Task: estimate the rev-vdW-DF2 result for the conversion of MoO(N(CH3)2) adsorbed on Mo(321) into surface-bound Mo(N(CH3)2) and one oxygen adatom.
Answer: Mo-O distance in the transition state (breaking bond) 2.69 Å, magnitude of the transition state's imaginary frequency (rigid slab) 136 cm-1, net Bader charge on the adsorbate in the transition state -1.20 e and zero-point correction to the forward barrier -0.03 eV